Computed values

AM05 gives BaMnRhP2 (space group I-4m2) a lowest optical phonon at the zone centre (negative if imaginary) of 92.51 cm⁻¹. PBEsol predicts that θ-Al2O3 (space group C2/m) (at 4.5 GPa) has a lowest optical phonon at the zone centre (negative if imaginary) of 185.0 cm⁻¹, a mean lattice thermal conductivity at 300 K of 39.82 W/(m K) and a mean lattice thermal conductivity at 300 K with a single isotope of each element of 39.89 W/(m K). When Al2O3 (phase not stated) at ambient pressure is measured, the thermal conductivity is 0.4 W/(cm K) (ceramic, 99.5% Al2O3).